At the r²SCAN+rVV10 level, tetragonal AuCuRb2Br2Cl4 in No. 139 shows an electron occupation of the 4p subshell per rubidium atom of 6.0, a rubidium 4p band centre (filled states only, valence band top at zero) of -10.20 eV, an electron occupation of the 3d subshell per copper atom of 9.6, a copper 3d band centre (filled states only, valence band top at zero) of -1.83 eV, an electron occupation of the 5d subshell per gold atom of 9.2 and a gold 5d band centre (filled states only, valence band top at zero) of -4.27 eV.
At the r²SCAN+U+rVV10 level, triclinic V3OF11 in No. 2 shows an electron occupation of the 3d subshell per vanadium atom of 2.7, a vanadium 3d band centre (filled states only, valence band top at zero) of -4.19 eV, an electron occupation of the 2p subshell per oxygen atom of 4.5, an oxygen 2p band centre (filled states only, valence band top at zero) of -3.45 eV, an electron occupation of the 2p subshell per fluorine atom of 5.5 and a fluorine 2p band centre (filled states only, valence band top at zero) of -3.87 eV.